Computed values

- triclinic As₄O₂SeS₃ (P1): r2SCAN+D3(BJ) (remark: doubtful: the cell and its end members may not have kept one structure) mixing enthalpy with respect to P1 As₂OS₂ and P1 As₂OSe₂ 5.157 meV/atom